| Formula | Case | Theory | Remark | Result |
|---|---|---|---|---|
| N on O's site near the interface of amorphous Al2O3 on amorphous In3GaZn2O8 | 2.4 Å into the amorphous In3GaZn2O8 from interface 1 | r²SCAN | one site in one model; one charge is only metastable; the glass itself may hold the carrier; the same calculation in HSE06 missed its lab check | trap energy ET − EV for the 0/-1 transition, with respect to the a-In3GaZn2O8 valence band 1.22 eV |
| nitrogen on the oxygen site with added hydrogen near the interface of a-HfO2 on a-In3GaZn2O8 | distance from interface 1 into the amorphous In3GaZn2O8: 2.6 Å | TASK | one site in one model; a metastable level in HSE06; the glass itself may hold the carrier; the passivant doesn't stay bonded at the defect; includes a wider rearrangement of the stack; the same calculation in HSE06 missed its lab check | trap energy ET − EV for the +4/+3 transition, with respect to the a-In3GaZn2O8 valence band 0.56 eV; trap energy ET − EV for the +3/+2 transition, with respect to the a-In3GaZn2O8 valence band 0.41 eV |